DFT results

scalar-relativistic PBE0 run on an isolated pair of neutral Cr and Nb atoms, lowest electronic state found, classical scattering by the repulsive part of the potential, by centre-of-mass energy (remark: not checked against measurements) finished: transport cross-section σtr at E = 100 eV = 3.51 Å², transport cross-section σtr at E = 300 eV = 2.32 Å², transport cross-section σtr at E = 1000 eV = 1.33 Å², transport cross-section σtr at E = 3000 eV = 0.682 Å²
scalar-relativistic LDA run on isolated Si⁰–Tl⁰ atom pair, lowest-energy state found, classical scattering from the repulsive branch, as a function of c.m. collision energy (remark: not checked against measurements) finished: transport cross-section σtr at E = 100 eV = 4.13 Å², transport cross-section σtr at E = 300 eV = 2.58 Å², transport cross-section σtr at E = 1000 eV = 1.36 Å², transport cross-section σtr at E = 3000 eV = 0.686 Å²
scalar-relativistic PBE0 run on an isolated pair of neutral O and Lu atoms, lowest electronic state found, classical scattering by the repulsive part of the potential, by centre-of-mass energy (remark: not checked against measurements) finished: transport cross-section σtr at E = 100 eV = 2.67 Å², transport cross-section σtr at E = 300 eV = 1.69 Å², transport cross-section σtr at E = 1000 eV = 0.892 Å², transport cross-section σtr at E = 3000 eV = 0.435 Å²
scalar-relativistic ωB97M-V run on an isolated pair of neutral Ca and Zr atoms, lowest electronic state found, classical scattering by the repulsive part of the potential, by centre-of-mass energy (remark: not checked against measurements) finished: transport cross-section σtr at E = 100 eV = 4.19 Å², transport cross-section σtr at E = 300 eV = 2.52 Å², transport cross-section σtr at E = 1000 eV = 1.29 Å², transport cross-section σtr at E = 3000 eV = 0.621 Å²
scalar-relativistic CCSD(T) run on isolated H⁰–Os⁰ atom pair, lowest-energy state found, classical scattering from the repulsive branch, as a function of c.m. collision energy (remark: not checked against measurements) finished: transport cross-section σtr at E = 100 eV = 1.18 Å², transport cross-section σtr at E = 300 eV = 0.588 Å²
scalar-relativistic CCSD(T) run on isolated Ne⁰–Ni⁰ atom pair, lowest-energy state found, classical scattering from the repulsive branch, as a function of c.m. collision energy (remark: not checked against measurements; less sure, as one determinant describes the pair poorly) finished: transport cross-section σtr at E = 100 eV = 2.50 Å², transport cross-section σtr at E = 300 eV = 1.42 Å², transport cross-section σtr at E = 1000 eV = 0.678 Å², transport cross-section σtr at E = 3000 eV = 0.315 Å²
scalar-relativistic PBE0 run on an isolated pair of neutral Na and Y atoms, lowest electronic state found, classical scattering by the repulsive part of the potential, by centre-of-mass energy (remark: not checked against measurements) finished: transport cross-section σtr at E = 100 eV = 3.46 Å², transport cross-section σtr at E = 300 eV = 1.90 Å², transport cross-section σtr at E = 1000 eV = 0.941 Å², transport cross-section σtr at E = 3000 eV = 0.429 Å²
scalar-relativistic MP2 run on isolated Ge⁰–Lu⁰ atom pair, lowest-energy state found, classical scattering from the repulsive branch, as a function of c.m. collision energy (remark: not checked against measurements) finished: transport cross-section σtr at E = 100 eV = 4.52 Å²
scalar-relativistic LDA run on isolated O⁰–Cu⁰ atom pair, lowest-energy state found, classical scattering from the repulsive branch, as a function of c.m. collision energy (remark: not checked against measurements) finished: transport cross-section σtr at E = 100 eV = 2.10 Å², transport cross-section σtr at E = 300 eV = 1.21 Å², transport cross-section σtr at E = 1000 eV = 0.603 Å², transport cross-section σtr at E = 3000 eV = 0.270 Å²
scalar-relativistic LDA run on isolated Sc⁰–Ga⁰ atom pair, lowest-energy state found, classical scattering from the repulsive branch, as a function of c.m. collision energy (remark: not checked against measurements) finished: transport cross-section σtr at E = 100 eV = 3.59 Å², transport cross-section σtr at E = 300 eV = 2.11 Å², transport cross-section σtr at E = 1000 eV = 1.07 Å², transport cross-section σtr at E = 3000 eV = 0.543 Å²
scalar-relativistic MP2 run on isolated He⁰–Sb⁰ atom pair, lowest-energy state found, classical scattering from the repulsive branch, as a function of c.m. collision energy (remark: not checked against measurements) finished: transport cross-section σtr at E = 100 eV = 1.82 Å², transport cross-section σtr at E = 300 eV = 0.899 Å², transport cross-section σtr at E = 1000 eV = 0.363 Å², transport cross-section σtr at E = 3000 eV = 0.135 Å²
scalar-relativistic LDA run on isolated S⁰–La⁰ atom pair, lowest-energy state found, classical scattering from the repulsive branch, as a function of c.m. collision energy (remark: not checked against measurements) finished: transport cross-section σtr at E = 100 eV = 4.54 Å², transport cross-section σtr at E = 300 eV = 2.73 Å², transport cross-section σtr at E = 1000 eV = 1.34 Å², transport cross-section σtr at E = 3000 eV = 0.653 Å²
scalar-relativistic ωB97M-V run on an isolated pair of neutral N and Cs atoms, lowest electronic state found, classical scattering by the repulsive part of the potential, by centre-of-mass energy (remark: not checked against measurements) finished: transport cross-section σtr at E = 100 eV = 3.13 Å², transport cross-section σtr at E = 300 eV = 1.85 Å², transport cross-section σtr at E = 1000 eV = 0.876 Å², transport cross-section σtr at E = 3000 eV = 0.391 Å²
scalar-relativistic Hartree-Fock run on an isolated pair of neutral Br and Hg atoms, lowest electronic state found, classical scattering by the repulsive part of the potential, by centre-of-mass energy (remark: not checked against measurements) finished: transport cross-section σtr at E = 100 eV = 5.15 Å², transport cross-section σtr at E = 300 eV = 3.33 Å², transport cross-section σtr at E = 1000 eV = 1.91 Å², transport cross-section σtr at E = 3000 eV = 1.04 Å²
scalar-relativistic Hartree-Fock run on isolated H⁰–Ge⁰ atom pair, lowest-energy state found, classical scattering from the repulsive branch, as a function of c.m. collision energy (remark: not checked against measurements) finished: transport cross-section σtr at E = 100 eV = 0.851 Å², transport cross-section σtr at E = 300 eV = 0.368 Å², transport cross-section σtr at E = 1000 eV = 0.132 Å², transport cross-section σtr at E = 3000 eV = 0.0414 Å²
scalar-relativistic CCSD(T) run on isolated Al⁰–Zn⁰ atom pair, lowest-energy state found, classical scattering from the repulsive branch, as a function of c.m. collision energy (remark: not checked against measurements) finished: transport cross-section σtr at E = 100 eV = 2.94 Å², transport cross-section σtr at E = 300 eV = 1.75 Å², transport cross-section σtr at E = 1000 eV = 0.863 Å², transport cross-section σtr at E = 3000 eV = 0.398 Å²